Computed values

| formula | symmetry | method | DOS near EF (about ±0.2 eV) [states/eV per atom] |
|---|---|---|---|
| BaCuZn2 | Cmcm, No. 63 | DFT-LDA | 0.495 |
| Zr6Ge2N | P-31m, No. 162 | MS-B86bl | 0.763 |